First-principles data

* NaCuF3(100) slab in Pnma, 5.6 Å film: HSE06 (remark: doubtful: two programs disagree under PBEsol) net spin moment 0.20 μB per atom
* Ta4Nb2C3 in P3m1, N_C center (site 1 of 3), 1 in 12: PBEsol ΔE_sub -1.05 eV
* Li2HfCl6 in R-3: HISS (remark: doubtful) electron effective mass 2.60 mₑ
* RhNiGe in F-43m: PBEsol bulk elastic modulus 189 GPa
* CdZn2SeTe2(100) slab in I-4m2, 6.4 Å film: PBEsol+D3 surface energy γ 0.53 J/m²
* fluorite-type PtAl2 in Fm-3m, Cd_Pt center, 1 in 16: r2SCAN (remark: doubtful) ΔE_sub 3.21 eV
* K5PdO2I in P4/mmm, Ba substituting for K (14-fold site), 1 in 20: PBEsol ΔE_sub -0.71 eV
* Sc4AlInN6 in Cmmm: LDA (VWN) (remark: doubtful) directionally averaged hole effective mass (harmonic mean) 0.352 mₑ
* Zr2Ti2CN3 in R3m: PET-OMat-S (machine-learned potential) bulk elastic modulus 245 GPa
* Sc4Pt2AuAg in R-3m, neutral Pt vacancy, 32-atom cell, from the pure elements: r²SCAN+SOC (remark: doubtful: it includes the strain energy of another functional's geometry) ΔEf 3.09 eV
* PtPd4(110) slab in I4/m, 8.7 Å film: r2SCAN nearest-neighbor distance averaged over all atoms 2.688 Å, film thickness t from the outermost nuclear positions 7.609 Å, minimum interatomic distance 2.661 Å
* Mg5Rh6Sn(010) slab in Cmmm, 19.7 Å film: r2SCAN (remark: doubtful) DOS within ~0.2 eV of EF 0.458 states/eV per atom
* I in P2/c, V_I^× center (site 1 of 2), 32-atom cell, from the pure elements: rVV10 ΔEf 0.65 eV
* hexagonal Pd2Si: PBEsol DOS within ~0.4 eV of EF 0.216 states/eV per atom
* YFeC in P42/mmc, Sr substituting for Y, 1 in 8: HSE06 DOS within ~0.4 eV of EF 0.278 states/eV per atom, near-EF spin polarization 11.97 %, maximum spin magnetic moment on a single atom 2.651 μ_B
* Pd6AuSb2(010) slab in C2/m, 8.3 Å film: r2SCAN calculated E_gap 0.00 eV
* Zr2Rh3Si in R-3m: WC DOS within ~0.4 eV of EF 0.730 states/eV per atom
* Sc6HfZr in Pmm2: PBEsol bulk elastic modulus 68 GPa
* AgCoCl3 in Cmc2_1: rVV10 (remark: not the ground state) formation energy per atom -0.69 eV/atom
* VSe2 in P6_3/mmc: HSE12 maximum spin magnetic moment on a single atom 1.728 μ_B
* WMo2Se4Te2 in Cm: r²SCAN+D3(BJ) formation energy per atom -0.53 eV/atom
* YCu2Ga2 in P4/nmm: LDA formation energy per atom -0.49 eV/atom
* ZrTiTa2Si8 in C2, V substituting for Ta, 1 in 6: SG4 DOS within ~0.4 eV of EF 0.440 states/eV per atom
* K2N2F(010) slab in C2/m, 7.6 Å film: HSE06 calculated E_gap 0.00 eV
* IrRhZnAl(110) slab in F-43m, 10.5 Å film: vdW-DF3-opt2 WF 5.08 eV
* 1T-VS2, Al_V center, 1 in 9: r2SCAN DOS within ~0.4 eV of EF 0.450 states/eV per atom, near-EF spin polarization 68.11 %, net spin magnetization integrated over the cell 7.165 μ_B, maximum spin magnetic moment on a single atom 1.123 μ_B
* La3ZrO in Pm-3m: r2SCAN length of lattice vector a 5.092 Å
* Zn3NiO4 in Cmmm: PBEsol (remark: not the ground state) polycrystalline transverse sound velocity 3.152 km s⁻¹, Debye characteristic temperature from elastic data 497.5 K
* AgIn2SbTe2 in Cmc21: PBEsol lowest q = 0 optical phonon frequency ν_opt (minus sign if imaginary) 21.36 cm-1
* LaAl in Cmcm: vdW-DF3-opt1 DOS within ~0.4 eV of EF 0.728 states/eV per atom
* Sc4SbTe3 in C2/m, Se_Te center (site 1 of 2), 1 in 18: LDA (remark: doubtful: it includes the strain energy of another functional's geometry) ΔE_sub -0.79 eV
* Au6Sn3Bi(010) slab in Cmc2_1, 10.8 Å film: HSE06 calculated E_gap 0.00 eV